Computed values

We ran rSCAN on the yttrium lutetium fluoride YLuF6 in Fm-3m, #225 and found that its mixing energy relative to LuF3 and YF3 in the Pm-3m structure is -0.178 meV/atom.